Simulation summary

Q: What does PET-OMat-S (machine-learned potential) give for Ti4GeN2 [Cmcm, no. 63] (-1.5% strain applied along the [100] axis)?
A: The average volume per atom is 12.4 A^3/atom.

Task: estimate the r²SCAN result for Ge3AsO4F3 [R3, no. 146] (at 4 gigapascals).
Answer: average volume per atom 14.3 A^3/atom

Q: What does HSE06 give for CsPdO6Br [P312, no. 149] ((11-20) plane strained biaxially by +2.25%)?
A: The average volume per atom is 16.9 A^3/atom.

Task: estimate the r²SCAN result for TaIrCo4 [F-43m, no. 216] (+1.5% (001) biaxial strain, out-of-plane dimension fixed) (remark: doubtful).
Answer: orbital moment of the most magnetic element 0.070 μB, energy difference ΔE with respect to the unstrained lattice 9.124 meV/atom and half-trace of the in-plane stress tensor (compression negative) 7.864 GPa

Task: estimate the PET-OMat-S (machine-learned potential) result for BaLaSn2O6 [P4/mmm, no. 123].
Answer: Hill-averaged shear modulus GH 65.48 GPa, polycrystalline Young's modulus (Hill) 168.2 GPa, elastic tensor component C11 239.6 GPa, elastic tensor component C12 76.26 GPa, elastic tensor component C13 76.90 GPa and elastic tensor component C33 231.8 GPa

Task: estimate the mBEEF result for Ir2Ge3 [C2/c].
Answer: DOS near EF (about ±0.2 eV) 0.234 states/eV per atom

Q: What does SOGGA give for In5N2As2Sb [R3m, no. 160]?
A: The theoretical electronic band gap is 0.00 eV.

Q: What does GGA-PBEsol give for Ta6W5Al [Immm, no. 71]?
A: The bulk modulus B is 245 GPa.

Task: estimate the TASK result for CH4N2Te [Pnma, no. 62] (remark: doubtful).
Answer: CBM effective mass 1.55 mₑ

Q: What does LDA give for Mn2FeSn3 [Cmmm, no. 65]?
A: The Ku is 0.274 MJ/m³, the orbital moment of the most magnetic element is 0.049 μB, the Poisson's ratio (Hill) is 0.265, the longitudinal sound speed in the polycrystalline material is 5.343 km s⁻¹, the polycrystalline transverse sound velocity is 3.020 km s⁻¹ and the ΘD (elastic) is 388.9 K.

Task: estimate the r²SCAN result for LuTi3C3 [Cc, no. 9].
Answer: enthalpy of formation -0.68 eV per atom

Task: estimate the r²SCAN result for MgIrRuCoC [Pmmm, no. 47].
Answer: enthalpy of formation -0.02 eV per atom

Task: estimate the HSE06 result for Ca3MnN3 [Cmcm, no. 63] (remark: not the ground state).
Answer: largest on-site spin moment 1.966 μB

Task: estimate the LDA result for NaSbTe2 [Fdd2, no. 43] (remark: doubtful: it includes the strain energy of another functional's geometry).
Answer: energy relative to the ordered C2/c structure -15.74 meV/atom

Task: estimate the HSE06 result for USbTe [P4/nmm, no. 129].
Answer: enthalpy of formation -1.18 eV per atom

Task: estimate the HSE06 result for Ag4Ge [P4/nbm].
Answer: average volume per atom 18.5 A^3/atom

Q: What does PBEsol+DMFT give for rock salt niobium nitride (at 1.5 gigapascals)?
A: The highest long-lived on-site d-electron moment in the paramagnetic (PM) phase is 0.027 μB, the maximum instantaneous local moment of a d shell is 1.591 μB and the QP mass enhancement is 1.106.

Q: What does r²SCAN give for CaRhBr6 [R-3, no. 148]?
A: The enthalpy of formation is -1.16 eV per atom.

Task: estimate the HSE06 result for Sn2Te3 [R-3m, no. 166] ((0001) plane strained biaxially by +3.6%).
Answer: DOS near EF (about ±0.2 eV) 0.393 states/eV per atom

Q: What does HSE06 give for Rb2PbTe2 [Ibam, no. 72] ((001) plane strained biaxially by +0.75%)?
A: The theoretical electronic band gap is 1.91 eV.

Task: estimate the MACE-MPA-0 (machine-learned potential) result for Ge5Si7C4 [Pm] (+1% uniaxial strain along [001]).
Answer: average volume per atom 15.7 A^3/atom

Q: What does LDA give for InHfTi2N4 [P2/m] (+6.75% shear strain between [001] and [010])?
A: The DOS near EF (about ±0.2 eV) is 0.481 states/eV per atom.

Q: What does PET-OMAD-S (machine-learned potential) give for Sc2PdSi2 [C2/m, no. 12]?
A: The min. optical phonon freq. at Γ (imag. as negative) is 92.49 cm-1.

Task: estimate the GGA-PBEsol result for La3YIn4 [P4/mmm, no. 123].
Answer: enthalpy of formation -0.54 eV per atom